First-principles data

formula	symmetry	method	remark	net magnetization [μB per atom]
TiRu4AlGe2	I4/mmm	DFT-r2SCAN	-	0.00
Ca16Pt7	Fm-3m	DFT-r2SCAN	-	0.00
RbBiSiO5	Pna21	DFT-r2SCAN	-	0.00
Sc2GeSe	P63/mmc	DFT-r2SCAN	-	0.00
Cs16TlAg8Bi7Br48	Fm-3m	HSEsol	-	0.00
Cu3Ta7O19	P63/m	DFT-HSE06	-	0.00
thorium ditelluride	P-3m1	r2SCAN+rVV10	-	0.00
FeNiSn	F-43m	DFT-r2SCAN	-	1.29
La4Ti4O12NF	F-43m	r2SCAN+U	-	0.00
Nb2Fe2CoSi	Cmcm	DFT-r2SCAN	-	0.00
Cs3Sc2H9	R-3c	DFT-r2SCAN	-	0.00
CuAu-ordered copper thiogallate	-	r2SCAN+rVV10	-	0.00
LiZrCu4	F-43m	DFT-r2SCAN	-	0.00
NbPd2Pt	Pmn21	DFT-r2SCAN	-	0.00
Pt2ZrAl	P63/mmc	DFT-PBEsol	-	0.00
MgZnGa2Al2Te2Se6	P-3m1	r2SCAN+rVV10	-	0.00
Co3Al2Si	P-3m1	DFT-r2SCAN	-	0.25
CaGaAlGe	P-3m1	DFT-r2SCAN	-	0.00
MnCo5Ga6	Immm	DFT-r2SCAN	-	0.00
Hf2RuTe2	I4/mmm	r2SCAN+rVV10	the magnetic order is undecided	0.22
CsCrGeSeS3	R-3	DFT-r2SCAN	-	0.00
AgCu2SbS4	I-4	DFT-HSE06	-	0.00
CsMgWN3	C2221	DFT-r2SCAN	-	0.00
MgZn3	P63/mmc	DFT-r2SCAN	-	0.00
La2Po2O7	Fd-3m	r2SCAN+rVV10	-	0.00
Sc2Zr3PbB8Bi	P3m1	DFT-r2SCAN	-	0.00
CsRbTeCl2F4	P-1	DFT-r2SCAN	-	0.00
RbLiSn2	P-1	r2SCAN+rVV10	-	0.00
Zr3SiN	Cmcm	DFT-r2SCAN	-	0.00
KSc17Se25	Cm	DFT-r2SCAN	-	0.00
CsSc4S6	P21/m	DFT-r2SCAN	-	0.00
manganese mononitride	P4/mmm	DFT-r2SCAN	the magnetic order is undecided	0.20